First-principles data

According to RPBE, the Mg4Ti3N6 (0001) surface in R-3m, rhombohedral (remark: on (0001), next to Mg) has an energy of H2O's fragments side by side in RPBE of -2.60 eV.

At the RPBE level, the Ta2RuAu (001) surface in P4/nmm, tetragonal (remark: on (001), next to Au) shows an energy of H2O's fragments side by side in RPBE of 1.30 eV.

According to RPBE, the Ti3Pt2C2 (0001) surface in R-3m, rhombohedral (remark: on (0001), O next to Pt, H to Pt and Ti) has an energy of H2O's fragments side by side in RPBE of 1.15 eV.

At the RPBE level, the PbLa2Sb2Te3 (001) surface in P4/nmm, tetragonal (remark: on (001), O next to Pb, H to Te) shows an energy of H2O's fragments side by side in RPBE of 1.32 eV.